DFT results

Calculations on Se_Ge at the NiGe(010)/Ge(001) interface (1.55×10¹⁴ cm⁻²) with r2SCAN (remark: an idealized interface; this method failed its lab check) yield a relative energy (Ge site in the 2nd atomic layer of NiGe vs. main interface site) of 0.17 eV and an energy difference ΔE (Ge site in the bulk-like region of NiGe minus main interfacial site) of 0.62 eV.

With r2SCAN+rVV10 with HSE06 band edges, we obtain for the cubic YIr2(111)/orthorhombic BaCO3(100) contact (remark: this method failed a lab check: a barrier's change between two metals on one substrate) a barrier height Φ_Bn of 2.45 eV and a barrier height Φ_Bp of 3.81 eV.

With r2SCAN, we obtain for a Zr2Si/Si(001) Schottky contact, with segregated N an interfacial energy per unit area (γ_int) of 0.26 J m-2.

Calculations on Fd-3m LaMg2(100) on P4/nmm LaOBr(001) with r2SCAN+rVV10 yield a shortest film–substrate distance of 3.18 Å and an interface dipole (ID) of -0.19 eV.

Calculations on hexagonal SrCuAs(10-12) grown on olivine-type BeAl2O4(100) with r2SCAN+rVV10 with HSE06 band edges yield a valence band offset ΔE_v (positive if lower in the substrate) of 4.32 eV and a conduction band offset ΔE_c (positive if lower in the substrate) of -3.56 eV.

With HSE06 + SOC, we obtain for the interface of Ge with AlAs1−xPx (x = 0.1875) grown on GaAs(110) a valence band offset ΔE_v (positive if lower in the second layer) of 1.338 eV, a theoretical bandgap of the first layer of 0.711 eV and a theoretical bandgap of the second layer of 1.986 eV.

With HSE06 + SOC, we obtain for AlAs/In0.25Al0.125Ga0.625P on AlAs0.8125P0.1875(001) a conduction band offset ΔE_c (positive if lower in the first layer) of 0.134 eV, a valence band offset ΔE_v (positive if lower in the second layer) of -0.055 eV, a theoretical bandgap of the first layer of 1.936 eV and a theoretical bandgap of the second layer of 2.015 eV.

With r2SCAN+rVV10, we obtain for cubic RuTe2(110) deposited on t-ZrO2(100) a work of separation of 0.73 J m-2, a shortest film–substrate distance of 1.94 Å and an interface dipole (ID) of 1.48 eV.

With r2SCAN+rVV10, we obtain for monolayer WSSe (Se side down) on Sb(0001) an unrelaxed interfacial cleavage energy of 0.251 J m-2, a monolayer–substrate separation of 3.591 Å, a work function Φ of the contact of 4.177 eV and a shift of the vacuum level caused by the 2D overlayer of 0.625 eV.

Calculations on tetragonal InGaAs2(100) [zincblende (110)] deposited on orthorhombic CaCl2(110) with r2SCAN+rVV10 yield a work of separation of 0.38 J m-2, a shortest film–substrate distance of 2.44 Å and an interface dipole (ID) of -0.31 eV.

With r2SCAN with HSE06 band edges, we obtain for crystalline Hf3TaN4 on amorphous HfO2 (remark: a learned potential made the glass; doubtful) a barrier height Φ_Bp of 3.511 eV.

Calculations on the GaN/amorphous Nb0.8Tb0.2O2.3 interface with dielectric-dependent PBE0 (remark: a learned potential made the glass; 4f levels left out) yield a theoretical energy gap of the insulator of 5.171 eV.

With HSE06, we obtain for substitutional Zr on the Ni site at the NiGe(010)/Ge(001) interface (1.55×10¹⁴ cm⁻²) (remark: another sort of site lies lower; a lone dopant may differ; an idealized interface; the same calculation in r2SCAN failed its lab check) an interface segregation energy with respect to a bulk-like site in NiGe of -1.49 eV.

Calculations on R-3c LaAlO3(01-12) on Im-3m Nb(100), which rearranged with r2SCAN+rVV10 (remark: this method missed its lab check) yield a static ε_zz of the film (z along the normal) of 26.1.

Calculations on the interface of AlxGa1−xAs (x = 0.5) with InxGa1−xP (x = 0.3125) grown on GaAs(001) with HSE06 + SOC yield a conduction band offset ΔE_c (positive if lower in the first layer) of -0.123 eV, a valence band offset ΔE_v (positive if lower in the second layer) of 0.127 eV, a theoretical bandgap of the first layer of 1.956 eV and a theoretical bandgap of the second layer of 1.960 eV.

Calculations on cubic YSb(100) deposited on tetragonal TiAl3(001) with r2SCAN+rVV10 yield a work of separation of 1.84 J m-2, a shortest film–substrate distance of 2.73 Å and a Φ(film) − Φ(substrate) of -0.26 eV.

With r2SCAN+rVV10, we obtain for Ni(001) on top of ZrO2(101) (tetragonal zirconia structure) an equilibrium interfacial distance d_0 of 1.56 Å.

Calculations on hexagonal Zr(0001) deposited on tetragonal CuAlSe2(101) with r2SCAN+rVV10 (remark: this method failed a lab check: work of separation) yield a work of separation of 2.22 J m-2.

Calculations on Ni3Si on c-BN(001) with r2SCAN with HSE06 band edges (remark: this method failed its lab check) yield a barrier height Φ_Bn of 3.44 eV and a barrier height Φ_Bp of 2.34 eV.

Calculations on palmierite-type Ba3P2O8(01-15) deposited on cotunnite-type BaH2(011) with r2SCAN+rVV10 yield a work of separation of 0.87 J m-2, a shortest film–substrate distance of 2.56 Å and an interface dipole (ID) of -0.18 eV.

Calculations on hexagonal Sr3GaN3(0001) grown on rhombohedral Cs2O(0001) with r2SCAN+rVV10 with HSE06 band edges yield a valence band offset ΔE_v (positive if lower in the substrate) of -1.02 eV and a conduction band offset ΔE_c (positive if lower in the substrate) of -1.87 eV.

Calculations on cubic V3Ge(100) deposited on B1 CdO(100) with r2SCAN+rVV10 (remark: this method failed a lab check: work of separation) yield a work of separation of 2.80 J m-2.

Calculations on a Sc2Pt/AlN(000-1) Schottky contact with r2SCAN with HSE06 band edges (remark: this method failed its lab check) yield a barrier height Φ_Bn of 1.91 eV and a barrier height Φ_Bp of 3.69 eV.

Calculations on S_Si at the PtSi(110)/Si(111) interface (1.3×10¹⁴ cm⁻²) with HSE06 (remark: another sort of site lies lower; an idealized interface; the same calculation in r2SCAN failed its lab check) yield an E(Si site, interior of Si) − E(main interface site) of 2.22 eV, an energy for Si-site substitution in the third atomic layer of Si with respect to the main interfacial site of 1.97 eV, an energy of an interstitial at the interface relative to the main interface site of -0.44 eV, a site energy w.r.t. the main interface site (substituting for Si, 1st PtSi atomic layer) of 0.00 eV and an energy difference ΔE (Si site in the bulk-like region of PtSi minus main interfacial site) of 2.70 eV.